When an O atom (bonded to 1 Ga and 2 Zn; 3.97 Å from the defect) at interstitial H (charge -1; as a hydroxyl; nearest metals Ga at 2.5 Å, Zn at 2.5 Å, Ga at 2.6 Å, In at 3.0 Å and Zn at 3.4 Å) in a-InGaZnO (In:Ga:Zn = 1:3:2) is calculated with HSE06 on r2SCAN geometries (remark: such values missed their lab check; a learned potential made the glass; metals trap two of the electrons, and in HSE06 such forms are almost never as stable as charge +1), the C_Q (e²qQ/h) of ¹⁷O is 5.54 MHz. When an O atom (bonded to 3 In and 1 Zn; 3.33 Å from the defect) at an O vacancy holding one H (charge +1; as H on metal; the missing O was bonded to 2 In and 2 Zn; nearest metals Zn at 1.7 Å, In at 2.5 Å, In at 2.7 Å, Zn at 2.8 Å and Ga at 3.1 Å) in a-InGaZnO (In:Ga:Zn = 5:1:3) is calculated with LAK on r2SCAN geometries (remark: such values missed their lab check; a learned potential made the glass; includes a lasting rearrangement of the glass), the C_Q (e²qQ/h) of ¹⁷O is 1.79 MHz. We ran HSE06 on r2SCAN geometries on an O atom (bonded to 2 In, 1 Ga and 1 Zn; 3.35 Å from the defect) at an O vacancy (charge 0; the missing O was bonded to 1 In, 1 Ga and 1 Zn; nearest metals Ga at 1.5 Å, Zn at 1.8 Å, In at 1.8 Å, In at 3.4 Å and Zn at 3.4 Å) in amorphous InGaZnO4 cooled from the melt at 3 K/ps (remark: such values missed their lab check; a learned potential made the glass) and found that its C_Q (e²qQ/h) of ¹⁷O is 3.22 MHz. When an O atom (bonded to 3 In; 3.56 Å from the defect) at an O vacancy holding one H (charge -1; as H on metal; the missing O was bonded to 2 In and 2 Zn; nearest metals Zn at 1.5 Å, In at 2.1 Å, In at 2.2 Å, Zn at 2.4 Å and In at 3.4 Å) in a-InGaZnO (In:Ga:Zn = 2:1:1) is calculated with DFT (r2SCAN) (remark: such values missed their lab check; a learned potential made the glass; it may ionize in a larger cell; metals trap two of the electrons, and in HSE06 such forms are almost never as stable as charge +1), the C_Q (e²qQ/h) of ¹⁷O is 3.32 MHz and the quadrupolar asymmetry parameter η_Q is 0.61. We ran DFT (r2SCAN) on an O atom (bonded to 2 In and 2 Ga at 1.90 to 2.47 Å) in amorphous In-Ga-Zn oxide (In:Ga:Zn = 1:2:1) (defect-free, quenched sample 3) (remark: such values missed their lab check; a learned potential made the glass) and found that its C_Q (e²qQ/h) of ¹⁷O is 3.27 MHz and its quadrupolar asymmetry parameter η_Q is 0.53. When an O atom (bonded to 1 In and 3 Zn; 3.49 Å from the defect) at interstitial H (charge -1; as a hydroxyl; nearest metals In at 2.4 Å, Zn at 2.5 Å, In at 2.6 Å, Zn at 2.6 Å and Ga at 3.5 Å) in amorphous In-Ga-Zn oxide (In:Ga:Zn = 1:1:4) is calculated with HSE06 on r2SCAN geometries (remark: such values missed their lab check; a learned potential made the glass; it may ionize in a larger cell; metals trap two of the electrons, and in HSE06 such forms are almost never as stable as charge +1), the C_Q (e²qQ/h) of ¹⁷O is 3.02 MHz. When an O atom (bonded to 3 Ga; 2.67 Å from the defect) at an O vacancy holding one H (charge +1; as H on metal; the missing O was bonded to 3 Ga; nearest metals Ga at 1.7 Å, Ga at 1.9 Å, Ga at 2.5 Å, Ga at 3.1 Å and Ga at 3.5 Å) in amorphous Ga2O3 is calculated with LAK on r2SCAN geometries (remark: such values missed their lab check; a learned potential made the glass), the C_Q (e²qQ/h) of ¹⁷O is 4.69 MHz. When an O atom (bonded to 1 In and 3 Zn; 3.13 Å from the defect) at an O vacancy (charge 0; the missing O was bonded to 1 In and 3 Zn; nearest metals In at 1.7 Å, Zn at 1.7 Å, Zn at 1.7 Å, Zn at 2.6 Å and Zn at 3.3 Å) in amorphous In-Zn-O with In:Zn = 1:1 is calculated with HSE06 on r2SCAN geometries (remark: such values missed their lab check; a learned potential made the glass), the C_Q (e²qQ/h) of ¹⁷O is -1.49 MHz. We ran HSE06 on r2SCAN geometries on an O atom (bonded to 3 In and 1 Ga; 2.59 Å from the defect) at an O vacancy holding one H (charge -1; as H on metal; the missing O was bonded to 3 In and 1 Ga; nearest metals Ga at 1.4 Å, In at 2.0 Å, In at 2.5 Å, In at 3.6 Å and Ga at 3.9 Å) in a-InGaZnO (In:Ga:Zn = 3:1:1) (remark: such values missed their lab check; a learned potential made the glass; metals trap two of the electrons, and in HSE06 such forms are almost never as stable as charge +1) and found that its C_Q (e²qQ/h) of ¹⁷O is 2.93 MHz. We ran DFT (r2SCAN) on an O atom (bonded to 2 In and 1 Ga; 2.82 Å from the defect) at an O vacancy (charge +2; the missing O was bonded to 3 In and 1 Zn; nearest metals In at 2.4 Å, In at 2.5 Å, In at 2.6 Å, Zn at 2.8 Å and In at 3.5 Å) in a-InGaZnO (In:Ga:Zn = 3:1:2) (remark: such values missed their lab check; a learned potential made the glass) and found that its C_Q (e²qQ/h) of ¹⁷O is 5.39 MHz and its quadrupolar asymmetry parameter η_Q is 0.21. When an O atom (bonded to 3 In and 1 Zn; 2.60 Å from the defect) at interstitial H (charge -1; as H on metal; nearest metals In at 1.9 Å, In at 1.9 Å, In at 2.8 Å, Zn at 3.0 Å and Zn at 3.2 Å) in a-InGaZnO (In:Ga:Zn = 5:1:6) is calculated with DFT (r2SCAN) (remark: such values missed their lab check; a learned potential made the glass; usually not the lowest form at this charge), the C_Q (e²qQ/h) of ¹⁷O is -1.50 MHz and the quadrupolar asymmetry parameter η_Q is 0.67. When an O atom (bonded to 2 In and 2 Zn; 3.04 Å from the defect) at an O vacancy holding one H (charge +1; as H on metal; the missing O was bonded to 3 In and 1 Zn; nearest metals In at 2.1 Å, In at 2.3 Å, Zn at 2.4 Å, In at 2.7 Å and Zn at 3.1 Å) in a-InGaZnO (In:Ga:Zn = 4:2:3) is calculated with HSE06 on r2SCAN geometries (remark: such values missed their lab check; a learned potential made the glass), the C_Q (e²qQ/h) of ¹⁷O is 2.60 MHz.